First-principles data

r2SCAN meta-GGA predicts that NbIrAl2 [P4/mmm] has a size of the Ir NMR quadrupolar coupling CQ of 203 MHz and a highest-frequency Ir NQR line of 101 MHz. r2SCAN meta-GGA predicts that rhombohedral La₆CoRh₂Au [No. 146] has a size of the Au NMR quadrupolar coupling CQ of 216 MHz and a highest-frequency Au NQR line of 108 MHz. r2SCAN meta-GGA gives rhombohedral CaPd₄AuSn₂ [No. 166] a size of the Au NMR quadrupolar coupling CQ of 53.7 MHz and a highest-frequency Au NQR line of 26.8 MHz. r2SCAN meta-GGA predicts that orthorhombic MgIrPdZn [No. 47] has a size of the Ir NMR quadrupolar coupling CQ of 140 MHz and a highest-frequency Ir NQR line of 74.1 MHz. r2SCAN meta-GGA predicts that tetragonal NiIr₄ZnGa₂ [No. 123] has a size of the Ir NMR quadrupolar coupling CQ of 37.3 MHz and a highest-frequency Ir NQR line of 18.8 MHz. r2SCAN meta-GGA predicts that Nb2IrPd [P4/mmm] has a size of the Ir NMR quadrupolar coupling CQ of 91.2 MHz and a highest-frequency Ir NQR line of 45.6 MHz. r2SCAN meta-GGA predicts that monoclinic Ba₈RhAgAu₂ [No. 10] has a size of the Au NMR quadrupolar coupling CQ of 83.6 MHz and a highest-frequency Au NQR line of 42.4 MHz. r2SCAN meta-GGA predicts that hexagonal Nb₂AuGa₃ [No. 194] has a size of the Au NMR quadrupolar coupling CQ of 84.3 MHz and a highest-frequency Au NQR line of 42.2 MHz. r2SCAN meta-GGA gives tetragonal Y₅Ru₂Au [No. 140] a size of the Au NMR quadrupolar coupling CQ of 86.1 MHz and a highest-frequency Au NQR line of 43.1 MHz. r2SCAN meta-GGA predicts that ZnAu2F12 [C2/c] has a size of the Au NMR quadrupolar coupling CQ of 38.4 MHz and a highest-frequency Au NQR line of 19.5 MHz. r2SCAN meta-GGA gives rhombohedral Sr₂Au₆AlSi [No. 166] a size of the Au NMR quadrupolar coupling CQ of 274 MHz and a highest-frequency Au NQR line of 141 MHz. r2SCAN meta-GGA gives cubic Sr₃Ir₄In₄ [No. 217] a size of the Ir NMR quadrupolar coupling CQ of 283 MHz and a highest-frequency Ir NQR line of 141 MHz. r2SCAN meta-GGA gives tetragonal LaOs₂Al₂B [No. 123] a size of the Os NMR quadrupolar coupling CQ of 428 MHz and a highest-frequency Os NQR line of 231 MHz. r2SCAN meta-GGA predicts that trigonal BaSrPtAu [No. 156] has a size of the Au NMR quadrupolar coupling CQ of 641 MHz and a highest-frequency Au NQR line of 320 MHz. r2SCAN meta-GGA gives hexagonal MnIr₃ [No. 194] a size of the Ir NMR quadrupolar coupling CQ of 84.9 MHz and a highest-frequency Ir NQR line of 43.9 MHz. r2SCAN meta-GGA gives monoclinic PdCu₄Au [No. 11] a size of the Au NMR quadrupolar coupling CQ of 22.8 MHz and a highest-frequency Au NQR line of 11.4 MHz. r2SCAN meta-GGA gives rhombohedral LuAu₃Al₇ [No. 167] a size of the Au NMR quadrupolar coupling CQ of 79.5 MHz and a highest-frequency Au NQR line of 43.6 MHz. r²SCAN+rVV10 gives PuNCl [R-3m] a size of the Cl NMR quadrupolar coupling CQ of 4.92 MHz and a highest-frequency Cl NQR line of 2.48 MHz. r²SCAN+rVV10 gives monoclinic PdAuTe₄ [No. 12] a size of the Au NMR quadrupolar coupling CQ of 178 MHz and a highest-frequency Au NQR line of 89.3 MHz. r2SCAN meta-GGA predicts that tetragonal Pd₂AuGa₂ [No. 127] has a size of the Au NMR quadrupolar coupling CQ of 10.3 MHz and a highest-frequency Au NQR line of 5.14 MHz. r2SCAN meta-GGA predicts that Mn2RhAuN [P4/mmm] has a size of the Au NMR quadrupolar coupling CQ of 156 MHz and a highest-frequency Au NQR line of 77.9 MHz. r²SCAN+rVV10 predicts that hexagonal SrAu₃Bi₃ [No. 176] has a size of the Au NMR quadrupolar coupling CQ of 292 MHz and a highest-frequency Au NQR line of 148 MHz. r²SCAN+rVV10 predicts that KAuNpS3 [Cmcm] has a size of the Au NMR quadrupolar coupling CQ of 264 MHz and a highest-frequency Au NQR line of 134 MHz. r2SCAN meta-GGA gives Zr2CrPt9 [P4/mmm] a size of the Cr NMR quadrupolar coupling CQ of 7.76 MHz and a highest-frequency Cr NQR line of 3.88 MHz.